{"compound": "clean Ge(100)-p(2×2) with buckled dimers", "system": "N atom (bonded to 2 C and Hf; one of 2 alike) of intact adsorbed Hf(NMe2)4, coverage 0.78 × 10¹⁴ cm⁻²", "method": "r2SCAN ΔSCF on r2SCAN+rVV10 geometries", "remark": "its lab check passed, but had no case like this", "N 1s core-level binding energy (CLBE, from the surface's pre-adsorption vacuum level, aligned to one measured peak) [eV]": 403.08}
{"compound": "(101)-oriented α-cristobalite SiO2 with surface concentrations of 2.4 × 10¹⁴ OSi(CH3)3/cm² and 2.4 × 10¹⁴ OH/cm²", "system": "C atom (in C10H10Ni; bonded to H, 2 C and Ni; one of 8 alike) of reacted NiCp2 (turned into C11H13Ni (with CH3 from the slab, on Si)), coverage 0.61 × 10¹⁴ cm⁻²", "method": "PBEsol ΔSCF on r2SCAN+rVV10 geometries", "remark": "not checked against measurements; one of several forms of this termination; other products may be lower", "shift in C 1s core ionisation energy relative to carbon attached to 4 H in CH4 gas [eV]": -1.88}
{"compound": "amorphous oxide with a metal composition of In:Ga:Zn = 1:4:1", "system": "Ga atom (bonded to 5 O; 3.20 Å from the defect) at an O vacancy (charge 0; the missing O was bonded to 3 In and 1 Ga; nearest metals Ga at 1.6 Å, In at 1.8 Å, In at 2.6 Å, In at 2.7 Å and Ga at 3.2 Å)", "method": "HSE06 on r2SCAN geometries", "remark": "such values missed their lab check; a learned potential made the glass", "⁷¹Ga quadrupole coupling C_Q (eQV_zz/h) [MHz]": -21.1}
{"compound": "monoclinic HfO2", "space_group": "P21/c", "system": "Ca on Hf's site next to a vacancy of O, on the O site with 3 Hf neighbours at a mean 2.08 Å, net spin 0 μB at charge 0 and 1 μB at charge -1, in a metastable form at charge -1", "method": "HISS", "remark": "this method missed its lab check", "acceptor ionization energy (0/−) [eV]": 5.01, "trap depth E_c − E_t (0/−) [eV]": 1.57}